DFT results

Au₇Pd₅Ba (space group Imm2), Pt(Pd) (next to 7 Au and 3 Pd), x_Pt = 20%
functional: r²SCAN+SOC
electronic density of states near the Fermi level (within about 0.4 eV): 0.488 states/eV per atom

Co₄Nb₃Ge₄ (space group Immm)
functional: r²SCAN
electronic density of states near the Fermi level (within about 0.4 eV): 0.622 states/eV per atom

Al₈Pd₄Sr (space group C2/m), neutral Pd(Al) (10-fold site), 26-atom host supercell
functional: mBEEF
electronic density of states near the Fermi level (within about 0.4 eV): 0.332 states/eV per atom

niobium gallium carbide MAX phase, Mg(Nb), 1-in-16 replacement
functional: GGA-PBEsol
electronic density of states near the Fermi level (within about 0.4 eV): 0.377 states/eV per atom

Nb₆Ta (space group I4/mmm)
functional: HISS
electronic density of states near the Fermi level (within about 0.4 eV): 1.151 states/eV per atom

EuRu2Si2 (space group I4/mmm)
functional: HSE12
electronic density of states near the Fermi level (within about 0.4 eV): 0.208 states/eV per atom
spin polarization near the Fermi level: 29.58 %
maximum spin magnetic moment on a single atom: 6.963 Bohr magnetons

CoMnV₆ (space group P4/mmm)
functional: GGA-PBEsol
electronic density of states near the Fermi level (within about 0.4 eV): 0.858 states/eV per atom

Sn₃Cu₈ (space group C2/m)
functional: GGA-PBEsol
electronic density of states near the Fermi level (within about 0.4 eV): 0.302 states/eV per atom

Zn₂Ni₃Y (space group Cmmm)
functional: HSE
electronic density of states near the Fermi level (within about 0.4 eV): 0.429 states/eV per atom

Sn₂Ge₃C (space group Cm)
functional: r²SCAN
electronic density of states near the Fermi level (within about 0.4 eV): 0.138 states/eV per atom

Co₂Ir (space group P3̄m1), Ni(Co) (site 4 of 4), x_Ni = 12.5%
functional: LDA
remark: not the ground state
electronic density of states near the Fermi level (within about 0.4 eV): 1.270 states/eV per atom
spin polarization near the Fermi level: -18.15 %
M_tot per cell: 12.26 Bohr magnetons
maximum spin magnetic moment on a single atom: 1.658 Bohr magnetons

InCu₄Pd (space group F4̄3m), Sn(In), 1-in-4 replacement
functional: HSE12
electronic density of states near the Fermi level (within about 0.4 eV): 0.245 states/eV per atom

β-tungsten
functional: MGGAC
electronic density of states near the Fermi level (within about 0.4 eV): 0.348 states/eV per atom

Nb3W3PtAl (space group R3)
functional: GGA-PBEsol
electronic density of states near the Fermi level (within about 0.4 eV): 1.027 states/eV per atom
ΔE_mix vs. Pm3̄ W₆PtAl and Pm3̄ Nb₆PtAl: 30.13 meV/atom

MgTi3C (space group Pm-3m)
functional: r²SCAN+SOC
electronic density of states near the Fermi level (within about 0.4 eV): 0.573 states/eV per atom

lithium hexachloroiridate(IV) (space group R3̄)
functional: rev-vdW-DF2
electronic density of states near the Fermi level (within about 0.4 eV): 0.627 states/eV per atom
spin polarization near the Fermi level: -23.52 %
maximum spin magnetic moment on a single atom: 0.510 Bohr magnetons

Au₄Ti (space group C2/m), Bi(Ti), 1-in-6 replacement
functional: TM
electronic density of states near the Fermi level (within about 0.4 eV): 0.553 states/eV per atom

Y2Au3AgGa4 (space group P-4m2), neutral Au vacancy (5-fold site), 30-atom cell
functional: HISS
electronic density of states near the Fermi level (within about 0.4 eV): 0.385 states/eV per atom

GaAl5 (space group P-6m2), In substituting for Ga, 1 in 4
functional: MS-B86bl
electronic density of states near the Fermi level (within about 0.4 eV): 0.377 states/eV per atom

In₄PtSr (space group P2₁/m), neutral Oᵢ, 24-atom host supercell
functional: GGA-PBEsol
electronic density of states near the Fermi level (within about 0.4 eV): 0.358 states/eV per atom

Ni₂TaTiSi₂ (space group Amm2), neutral Va(Ti), 24-atom host supercell
functional: HSEsol
electronic density of states near the Fermi level (within about 0.4 eV): 0.475 states/eV per atom

BiAuAg₂Ca₄ (space group R3̄m)
functional: r²SCAN
electronic density of states near the Fermi level (within about 0.4 eV): 0.496 states/eV per atom
isotropic shear modulus μ (Hill approximation): 18.75 GPa
modulus of elasticity (Hill average): 48.75 GPa
elastic constant C11: 76.07 GPa
elastic constant C12: 32.49 GPa
elastic constant C13: 28.08 GPa

Pd₂PtBa₄ (space group I4̄2d), Au(Pt), 1-in-4 replacement
functional: vdW-DF-cx
electronic density of states near the Fermi level (within about 0.4 eV): 0.516 states/eV per atom

Ga₄YLaCa₂Si₄ (space group C2/m)
functional: HSE
electronic density of states near the Fermi level (within about 0.4 eV): 0.298 states/eV per atom

CuUCsS₃ (space group Cmcm)
functional: optB88-vdW
electronic density of states near the Fermi level (within about 0.4 eV): 0.774 states/eV per atom
spin polarization near the Fermi level: 97.24 %
maximum spin magnetic moment on a single atom: 1.986 Bohr magnetons

In₂Pd₅Sc (space group I4/mmm), neutral In(Sc), 32-atom host supercell
functional: HSE
electronic density of states near the Fermi level (within about 0.4 eV): 0.258 states/eV per atom

L12 Ni₃Mn (space group Pm3̄m)
functional: GAM
electronic density of states near the Fermi level (within about 0.4 eV): 0.984 states/eV per atom
spin polarization near the Fermi level: -43.61 %
maximum spin magnetic moment on a single atom: 3.589 Bohr magnetons
experiment: ordered moment = 3.2 μB (for Mn, ordered alloy)

Zr5Ir3 (space group P63/mcm), Ni substituting for Ir, 1 in 12
functional: GGA-PBEsol
electronic density of states near the Fermi level (within about 0.4 eV): 0.881 states/eV per atom

Ga₃ZnRh₄Sr₂ (space group C222), Tl(Ga) (4-fold site), 1-in-9 replacement
functional: vdW-DF2
electronic density of states near the Fermi level (within about 0.4 eV): 0.364 states/eV per atom

La3Rh7Au2 (space group C2/m), neutral Au vacancy, 36-atom cell
functional: HSE
electronic density of states near the Fermi level (within about 0.4 eV): 0.517 states/eV per atom

Al₆Co₅ (space group Immm)
functional: LDA
electronic density of states near the Fermi level (within about 0.4 eV): 0.466 states/eV per atom

VWTa₂S₈ (space group Imm2), neutral Va(Ta), 24-atom host supercell
functional: r²SCAN+D3(BJ)
electronic density of states near the Fermi level (within about 0.4 eV): 0.475 states/eV per atom